We ran r2SCAN+rVV10 on C13H14BrNO3S (P-1) and found that its electrons per atom (filled shells, N 2p) is 3.9, its band centre from the valence band top (filled shells, N 2p) is -7.35 eV, its electrons per atom (filled shells, S 3p) is 1.4, its band centre from the valence band top (filled shells, S 3p) is -6.14 eV, its electrons per atom (filled shells, Br 4p) is 5.0 and its band centre from the valence band top (filled shells, Br 4p) is -2.02 eV.

When Sc5HfAl4 (P4/mmm) is calculated with r2SCAN meta-GGA, the electrons per atom (filled shells, Sc 3d) is 1.9, the band centre from the Fermi level (filled shells, Sc 3d) is -1.65 eV, the electrons per atom (filled shells, Hf 5d) is 3.1, the band centre from the Fermi level (filled shells, Hf 5d) is -1.09 eV, the electrons per atom (filled shells, Al 3p) is 2.4 and the band centre from the Fermi level (filled shells, Al 3p) is -2.58 eV.

We ran r2SCAN meta-GGA on BaRh2Sn2 (I4/mmm) and found that its electrons per atom (filled shells, Ba 5p) is 6.0, its band centre from the Fermi level (filled shells, Ba 5p) is -13.81 eV, its electrons per atom (filled shells, Rh 4d) is 8.5, its band centre from the Fermi level (filled shells, Rh 4d) is -2.53 eV, its electrons per atom (filled shells, Sn 5s) is 1.5 and its band centre from the Fermi level (filled shells, Sn 5s) is -7.75 eV.

We ran r2SCAN meta-GGA on Ti6CoIn2 (P-62m) and found that its electrons per atom (filled shells, In 5p) is 2.7 and its band centre from the Fermi level (filled shells, In 5p) is -2.24 eV.

We ran r2SCAN meta-GGA on VPt9In2 (P4/mmm) and found that its electrons per atom (filled shells, In 5p) is 2.1 and its band centre from the Fermi level (filled shells, In 5p) is -4.81 eV.

We ran r2SCAN meta-GGA on CrFeCoSi (F-43m) and found that its electrons per atom (filled shells, Cr 3d) is 5.2, its band centre from the Fermi level (filled shells, Cr 3d) is -2.33 eV, its electrons per atom (filled shells, Fe 3d) is 7.1, its band centre from the Fermi level (filled shells, Fe 3d) is -2.01 eV, its electrons per atom (filled shells, Co 3d) is 7.9 and its band centre from the Fermi level (filled shells, Co 3d) is -2.36 eV.

We ran r2SCAN+rVV10 on TlCaBiI6 (P312) and found that its electrons per atom (filled shells, Tl 6s) is 2.0, its band centre from the valence band top (filled shells, Tl 6s) is -3.84 eV, its electrons per atom (filled shells, Tl 6p) is 0.9, its electrons per atom (filled shells, Bi 6s) is 2.0, its band centre from the valence band top (filled shells, Bi 6s) is -10.27 eV and its electrons per atom (filled shells, Bi 6p) is 2.3.

When La4Bi2AsN2 (C2/m) is calculated with r2SCAN+rVV10, the electrons per atom (filled shells, N 2p) is 3.8 and the band centre from the Fermi level (filled shells, N 2p) is -1.91 eV.

When Ce5Mg41 (I4/m) is calculated with r2SCAN meta-GGA, the electrons per atom (filled shells, Ce 5d) is 3.1, the band centre from the Fermi level (filled shells, Ce 5d) is -1.22 eV, the electrons per atom (filled shells, Ce 4f) is 1.1 and the band centre from the Fermi level (filled shells, Ce 4f) is -0.64 eV.

When Cu6Au2Ge (P2/m) is calculated with r2SCAN meta-GGA, the electrons per atom (filled shells, Cu 3d) is 9.8, the band centre from the Fermi level (filled shells, Cu 3d) is -2.89 eV, the electrons per atom (filled shells, Au 5d) is 9.7, the band centre from the Fermi level (filled shells, Au 5d) is -4.96 eV, the electrons per atom (filled shells, Ge 4s) is 1.6 and the band centre from the Fermi level (filled shells, Ge 4s) is -8.92 eV.

We ran r2SCAN+rVV10 on C28H34Cl4Cu2N4O2 (P1) and found that its electrons per atom (filled shells, N 2p) is 3.4, its band centre from the valence band top (filled shells, N 2p) is -5.24 eV, its electrons per atom (filled shells, H 1s) is 0.6, its band centre from the valence band top (filled shells, H 1s) is -5.74 eV, its electrons per atom (filled shells, Cu 3d) is 9.3 and its band centre from the valence band top (filled shells, Cu 3d) is -2.11 eV.

When Sc2Rh5Ga (Pbam) is calculated with r2SCAN meta-GGA, the electrons per atom (filled shells, Ga 4p) is 2.3 and the band centre from the Fermi level (filled shells, Ga 4p) is -3.22 eV.

When Fe3Rh (P4/mmm) is calculated with r2SCAN meta-GGA, the electrons per atom (filled shells, Fe 3d) is 6.6, the band centre from the Fermi level (filled shells, Fe 3d) is -2.88 eV, the electrons per atom (filled shells, Rh 4d) is 8.4 and the band centre from the Fermi level (filled shells, Rh 4d) is -3.05 eV.

We ran r2SCAN+rVV10 on CdInF3 (C2/m) and found that its electrons per atom (filled shells, Cd 4d) is 10, its band centre from the valence band top (filled shells, Cd 4d) is -8.24 eV, its electrons per atom (filled shells, In 5s) is 1.5, its band centre from the valence band top (filled shells, In 5s) is -2.63 eV, its electrons per atom (filled shells, In 5p) is 0.8 and its band centre from the valence band top (filled shells, In 5p) is -4.04 eV.

When Ba2Cu2RhF12 (P-1) is calculated with r2SCAN+U, the electrons per atom (filled shells, F 2p) is 5.7 and the band centre from the valence band top (filled shells, F 2p) is -3.13 eV.

When PbN2I2 (C2/m) is calculated with r2SCAN+rVV10, the electrons per atom (filled shells, Pb 6s) is 2.0, the band centre from the valence band top (filled shells, Pb 6s) is -6.68 eV, the electrons per atom (filled shells, Pb 6p) is 1.6, the band centre from the valence band top (filled shells, Pb 6p) is -2.85 eV, the electrons per atom (filled shells, N 2p) is 3.0 and the band centre from the valence band top (filled shells, N 2p) is -5.34 eV.